Calculated properties

1. GeSe2 (space group I-42d), -1.5% biaxial strain in the (110) plane: HSE06+BSE refractive index at 589 nm with excitons 3.050 [experimental value: unstrained GeSe2 (phase not stated): refractive index = 2.83 (at 589 nm, middle principal value)]
2. beta-TeO2 (space group Pbca), +1.6% uniaxial strain along [001]: HSE06+BSE refractive index at 589 nm with excitons 2.352 [experimental value: unstrained TeO2 (tellurite, orthorhombic, Pbca): refractive index = 2.18 (at 671 nm)]